First-principles data

The reaction Hf(NMe2)4 → C8H23HfN4* + H* (by C-H scission; Hf(NMe2)4 = tetrakis(dimethylamido)hafnium) at a full inhibitor layer of octylphosphonic acid (bound by OctPO3H2 → PC8H18O3* + ½ H2; 5.4 per nm²) on bare copper(111) (1.48 nm² cell, gas at 10 Pa) was studied in transition-state theory on rev-vdW-DF2//r2SCAN+rVV10 (remark: not checked against measurements; a structure isn't fully relaxed; a surface atom is drawn up, over an unknown barrier; from a constrained structure, not a true saddle; its electronic state is in doubt; the final products' energy is unknown; the inhibitors move aside, over an unknown barrier; with estimated vibrations), where its log10 of the net rate per site in s⁻¹, ignoring competing reactions (150 °C) equals -61.8, its log10 of the net rate per site in s⁻¹, ignoring competing reactions (250 °C) equals -51.0 and its log10 of the net rate per site in s⁻¹, ignoring competing reactions (350 °C) equals -43.7. Within transition-state theory on ωB97M-V//r2SCAN+rVV10, the reaction C5H10F3OSi* + H* → C5H11F3OSi at a full inhibitor layer of (dimethylamino)dimethyl(3,3,3-trifluoropropyl)silane (bound by SiMe2(C2H4CF3)(NMe2) + H* → SiC5H10F3* + C2H7N; 1.7 per nm²) on amorphous HfO2 with 6.7 OH/nm² (1.19 nm² cell) (remark: r2SCAN+rVV10 missed its lab check on layers' densities and losses; one patch of a glass that a learned potential made) is found to have a Arrhenius activation energy of the forward reaction (250 °C) of 0.85 eV, a log10 of the rate constant of the forward reaction in s⁻¹ (250 °C) of 4.6, a log10 of the reverse rate constant in s⁻¹ (250 °C) of 12.8, a Arrhenius activation energy of desorption of the gaseous product (250 °C) of 1.63 eV and a log10 of the rate constant of desorption of the gaseous product in s⁻¹ (250 °C) of 3.8. Within ωB97M-V//r2SCAN+rVV10, the reaction Mo(cht)(CO)2* + H2 → MoH(CO)2(cht·H)* on β-Si3N4(0001) with 6.0 OH and 6.0 NH per nm², carrying the product of Mo(cht)(CO)3 → Mo(cht)(CO)2* + CO (1.50 nm² cell) (remark: not checked against measurements; an approximate top, which may be no true saddle; the precursor's own reaction is doubtful; the slab has a lower form) is found to have an activation barrier (from the adsorbed state) of 1.53 eV and a transition-state energy (relative to the separated reactants) of 1.44 eV. Within transition-state theory on optB88-vdW//r2SCAN+rVV10, MoCl5 adsorbed on a full inhibitor layer of aniline (bound by aniline → C6H6N* + ½ H2; 4.0 per nm²), less one molecule per cell, on Ru(0001), with a quarter layer of O in hcp hollows (2×2) (1.76 nm² cell, gas at 10 Pa) (remark: not checked against measurements; with estimated vibrations) is found to have a log10 of the equilibrium fractional coverage by the intact molecule, ignoring reactions (400 °C) of 0.0. WCl5 adsorbed on H/O/TiN(111) with a full O layer on the next-layer N sites and an H:O ratio of 1:3, H sitting on O (0.93 nm² cell, gas at 10 Pa) was studied in transition-state theory on rev-vdW-DF2//r2SCAN+rVV10 (remark: not checked against measurements; crowded by its periodic images; includes a surface proton's move; the adsorbed molecule is an ion), where its log10 of the equilibrium fractional coverage by the intact molecule, ignoring reactions (250 °C) equals -2.9. The reaction HfCp(OMe)3 → Hf(C5H5)(OMe)2* + OMe* (HfCp(OMe)3 = (cyclopentadienyl)trimethoxohafnium) at a full inhibitor layer of butanethiol (bound by BuSH → C4H9S* + ½ H2; 6.1 per nm²), less one molecule per cell, on bare tungsten(110) (1.48 nm² cell, gas at 10 Pa) was studied in transition-state theory on optB88-vdW//r2SCAN+rVV10 (remark: not checked against measurements; from a constrained structure, not a true saddle; the final products' energy is unknown; the inhibitors move aside, over an unknown barrier; the reference layer relaxed to a lower form; with estimated vibrations), where its log10 of the net rate per site in s⁻¹, ignoring competing reactions (150 °C) equals -45.9, its log10 of the net rate per site in s⁻¹, ignoring competing reactions (250 °C) equals -38.3 and its log10 of the net rate per site in s⁻¹, ignoring competing reactions (350 °C) equals -33.2. Within r2SCAN+rVV10, the reaction Ru(acac)2* + H2 → RuH(acac)* + Hacac on amorphous MoO3 with 4.1 OH per nm² (a model of molybdenum's native oxide), carrying the product of O-H* + Ru(acac)3 → O-Ru(acac)2* + Hacac (1.46 nm² cell) (remark: not checked against measurements; one patch of a glass that a learned potential made; the precursor's own reaction is doubtful) is found to have an activation barrier (from the adsorbed state) of 1.43 eV, a transition-state energy (relative to the separated reactants) of 1.36 eV, a reaction energy (from the separated reactants to the adsorbed products) of 0.00 eV, a reaction energy (from the separated reactants to the separated products) of 2.08 eV and a desorption energy of the gaseous product of 2.07 eV. Within transition-state theory on rev-vdW-DF2//r2SCAN+rVV10, tetrakis(dimethylamido)hafnium adsorbed on a full inhibitor layer of (dimethylamino)trimethylsilane (bound by SiMe3(NMe2) + H* → SiC3H9* + C2H7N; 2.3 per nm²), less one molecule per cell, on hydroxylated rutile SnO2(110), with 4.7 terminal OH and 4.7 bridging OH per nm² (1.29 nm² cell, gas at 10 Pa) (remark: not checked against measurements; sensitive to the slab's thickness; with estimated vibrations) is found to have a log10 of the equilibrium fractional coverage by the intact molecule, ignoring reactions (250 °C) of -6.5. Within HSE06-D3(BJ)//r2SCAN+rVV10, RuO4 adsorbed on a full inhibitor layer of (dimethylamino)dimethyl(octyl)silane (bound by SiMe2(nOct)(NMe2) + H* → SiC10H23* + C2H7N; 2.8 per nm²), less one molecule per cell, on amorphous SiO2 with 4.1 OH/nm² (1.45 nm² cell) (remark: not checked against measurements; a better pose may have been missed; one patch of a glass that a learned potential made; the reference layer relaxed to a lower form; the slab has a lower form) is found to have a molecular adsorption energy (negative if bound) of -0.49 eV. The reaction O-[C6H11]* + Ru(EtCp)2 → O-Ru(EtCp)* + [C6H11]EtCp (Ru(EtCp)2 = bis(ethylcyclopentadienyl)ruthenium) at a full inhibitor layer of 3-hexyne (bound by hexyne + H* → C6H11*; 2.8 per nm²) on model native oxide of Cu: Cu2O(100), bridging OH coverage 5.6 per nm² (1.43 nm² cell, gas at 10 Pa) was studied in transition-state theory on r2SCAN+rVV10 (remark: not checked against measurements; from a constrained structure, not a true saddle; with estimated vibrations), where its log10 of the prefactor of the reaction from the adsorbed state in s⁻¹ (250 °C) equals 14.0 and its log10 of the rate constant of the reaction from the adsorbed state in s⁻¹ (250 °C) equals -33.9. Within transition-state theory on r2SCAN+rVV10, the reaction O-H* + MoO2Cl2 → O-MoO2Cl* + HCl at a full inhibitor layer of octylphosphonic acid (bound by OctPO3H2 → OctPO3H2*; 4.5 per nm²), less one molecule per cell, on amorphous Al2O3 with 7.2 OH per nm² (1.11 nm² cell, gas at 10 Pa) (remark: not checked against measurements; from a constrained structure, not a true saddle; one patch of a glass that a learned potential made; the reference layer relaxed to a lower form; the slab has a lower form; the top may be a constrained point on the way into the layer; with estimated vibrations) is found to have a log10 of the net rate per site in s⁻¹, ignoring competing reactions (250 °C) of -2.8, a log10 of the net rate per site in s⁻¹, ignoring competing reactions (400 °C) of -2.3 and a log10 of the net rate per site in s⁻¹, ignoring competing reactions (550 °C) of -1.9. The reaction Ge-H* + MoOCl4 → Ge-MoOCl3* + HCl on Si0.5Ge0.5(100)-2×1 surface with one hydrogen atom bonded to each end of every dimer (1.22 nm² cell) was studied in optB88-vdW//r2SCAN+rVV10 (remark: r2SCAN+rVV10 missed its lab check on barriers; an electron probably moves on adsorption; one random arrangement of the alloy), where its activation barrier (from the adsorbed state) equals 0.92 eV.